Calculated properties

[r²SCAN+rVV10] Bi₂Ru₂O₇(111) on a Mg(0001) substrate: ideal work of separation = 3.14 J/m2, shortest nearest-neighbor distance across the interface = 1.90 Å, junction contact potential = 1.38 eV
[r²SCAN+rVV10 with HSE06 band edges] MnPS₃(001)/B₆As(0001): valence band lineup (MnPS₃ measured from B₆As) = 0.292 eV, conduction band lineup (MnPS₃ measured from B₆As) = -0.112 eV
[r²SCAN+rVV10] Cr(110) on ZnWO4(010) (wolframite structure) (remark: this method failed a lab check: a work of adhesion's change between two substrates): ideal work of separation = 1.89 J/m2, W_adh (upper limit 2 × metal surface energy) = 1.89 J/m2, wetting angle θ = 113 degrees
[r²SCAN+rVV10] Fm-3m TiN(100) on C2/c Li3TaO4(001): shortest nearest-neighbor distance across the interface = 2.04 Å, dipole-induced potential shift at the interface = -0.235 eV
[r²SCAN+rVV10] Pm-3n Nb3Ge(110) on P-3m1 Ba3MgNb2O9(11-20) (remark: this method failed a lab check: work of separation): ideal work of separation = 1.95 J/m2
[r²SCAN+rVV10] SnO(001) on a BiGaO₃(001) substrate: ideal work of separation = 0.510 J/m2, shortest nearest-neighbor distance across the interface = 2.64 Å, dipole-induced potential shift at the interface = -0.257 eV
[r²SCAN+rVV10] Fm-3m Rh(111) on P-3m1 CaMg2Sb2(0001): shortest nearest-neighbor distance across the interface = 2.61 Å, dipole-induced potential shift at the interface = 2.19 eV
[r²SCAN] NiZr gate on a-Al₂O₃ (remark: a learned potential made the glass; this method failed a lab check: effective work function on HfO₂): WF_eff = 3.75 eV
[r²SCAN+rVV10] ZnGa₂O₄(100) on a LiCoO₂(10-14) substrate, coincidence cell 2: ideal work of separation = 1.60 J/m2, shortest nearest-neighbor distance across the interface = 1.90 Å, dipole-induced potential shift at the interface = -0.395 eV
[r²SCAN+rVV10 with HSE06 band edges] ScOBr on Sb2Te3: conduction band lineup (ScOBr measured from Sb₂Te₃) = 1.15 eV
[r²SCAN] Ti₃AlC₄ (space group Pm-3m): net magnetization = 0.00 μB/atom
[r²SCAN] Cd gate on a-Al₂O₃ (remark: a learned potential made the glass): work function Φ of the detached electrode = 3.88 eV, unrelaxed W_sep = 0.479 J/m2
[r²SCAN] Nb2V (space group I4/mmm): volume per atom = 16.8 Å³/atom
[r²SCAN with HSE06 band edges] W3Ta on amorphous HfO2 (remark: a learned potential made the glass; doubtful): p-SBH = 4.06 eV
[r²SCAN+rVV10] KH(100) on a tetragonal PbTiO₃(100) substrate: ideal work of separation = 1.77 J/m2, shortest nearest-neighbor distance across the interface = 1.95 Å, dipole-induced potential shift at the interface = -2.06 eV
[r²SCAN+rVV10 with HSE06 band edges] Ca₃WO₆(10-1)/InSb(110): valence band lineup (Ca₃WO₆ measured from InSb) = -3.61 eV, conduction band lineup (Ca₃WO₆ measured from InSb) = 0.916 eV
[r²SCAN+rVV10] BaNiF₆(11-20) on a rhombohedral Al₂O₃(0001) substrate: ideal work of separation = 1.07 J/m2, shortest nearest-neighbor distance across the interface = 1.72 Å, dipole-induced potential shift at the interface = 0.615 eV
[r²SCAN] Ag on AlGaAs2(001): interfacial energy σ = 0.982 J/m2
[r²SCAN+rVV10 with HSE06 band edges] orthorhombic SrZrO₃(010)/TiCoSb(100), coincidence cell 2: valence band lineup (SrZrO₃ measured from TiCoSb) = -2.15 eV, conduction band lineup (SrZrO₃ measured from TiCoSb) = 1.75 eV
[r²SCAN+rVV10] Bi₂Se₃(0001) on a MgTi₂O₅(001) substrate: ideal work of separation = 0.338 J/m2, shortest nearest-neighbor distance across the interface = 2.81 Å, dipole-induced potential shift at the interface = 0.00923 eV
[HSE06] chalcopyrite magnesium silicon arsenide: assured DOS mass md* for holes from HSE06 = 0.36 m₀
[r²SCAN+rVV10] Ni(111) on ZnAl2O4(001) (spinel structure): equilibrium interface separation deq = 1.58 Å
[r²SCAN+rVV10] RuSi(100) on a SiC₂N₄(100) substrate: shortest nearest-neighbor distance across the interface = 2.01 Å, dipole-induced potential shift at the interface = -2.60 eV
[r²SCAN+rVV10 with HSE06 band edges] AgBr(100)/MoSe₂(0001): valence band lineup (AgBr measured from MoSe₂) = -0.305 eV, conduction band lineup (AgBr measured from MoSe₂) = 0.238 eV
[r²SCAN+rVV10 with HSE06 band edges] P-62m SrP(10-10) on Fm-3m MgSe(100): valence band lineup (SrP measured from MgSe) = 1.56 eV, conduction band lineup (SrP measured from MgSe) = 0.161 eV
[HSE06 + SOC] Ge/Si0.3125Ge0.5625Sn0.125 on Ge(001): conduction band lineup (Si₀.₃₁₂₅Ge₀.₅₆₂₅Sn₀.₁₂₅ measured from Ge) = 0.0149 eV, valence band lineup (Ge measured from Si₀.₃₁₂₅Ge₀.₅₆₂₅Sn₀.₁₂₅) = 0.0548 eV, computed bandgap of Ge = 0.716 eV, computed bandgap of Si₀.₃₁₂₅Ge₀.₅₆₂₅Sn₀.₁₂₅ = 0.785 eV
[r²SCAN+rVV10 with HSE06 band edges] P63/mmc MnSb(10-10) on Pna21 BiInO3(100) (remark: this method failed a lab check: a barrier's change between two metals on one substrate): n-SBH = 1.14 eV, p-SBH = 2.70 eV
[r²SCAN+rVV10 with HSE06 band edges] La₂Sn₂O₇(100)/AlP(100): valence band lineup (La₂Sn₂O₇ measured from AlP) = -2.83 eV, conduction band lineup (La₂Sn₂O₇ measured from AlP) = -0.651 eV
[r²SCAN+rVV10] Fm-3m MgSe(100) on Pnma YCrO3(001): ideal work of separation = 1.06 J/m2, shortest nearest-neighbor distance across the interface = 2.05 Å, dipole-induced potential shift at the interface = 0.387 eV
[r²SCAN+rVV10] V₂AlC(0001) on a PbS(100) substrate, coincidence cell 3 (remark: this method failed a lab check: work of separation): ideal work of separation = 3.10 J/m2
[r²SCAN+rVV10 with HSE06 band edges] MgBe₂N₂(0001)/PtS₂(0001): valence band lineup (MgBe₂N₂ measured from PtS₂) = -0.112 eV, conduction band lineup (MgBe₂N₂ measured from PtS₂) = 4.11 eV
[r²SCAN+rVV10] C2/m Hf2Te(001) on Fm-3m TaN(100): ideal work of separation = 1.39 J/m2, shortest nearest-neighbor distance across the interface = 2.21 Å, junction contact potential = 0.375 eV